Li$_{3}$TiIn$_{4}$ (104) surface in P4/mmm by r2SCAN -> work function 3.88 eV
NdHf2N3 in P-3m1, (0001) surface by r2SCAN -> work function 3.35 eV
Ta$_{2}$Mo (103) surface in I4/mmm by r2SCAN -> work function 4.77 eV
KBaGa (010) surface in Cmcm by r2SCAN -> work function 2.20 eV
Fe4RhGe in P4/mmm, (103) surface by r2SCAN -> work function 4.57 eV
Y$_{2}$Zr$_{3}$Si$_{4}$ (11$\bar{3}$) surface in P2$_{1}$/c by r2SCAN -> work function 3.49 eV
Sr$_{2}$NbO$_{4}$ (102) surface in I4/mmm by PBEsol -> work function 2.80 eV
Hf$_{2}$Hg (107) surface in I4/mmm by r2SCAN+rVV10 -> work function 4.05 eV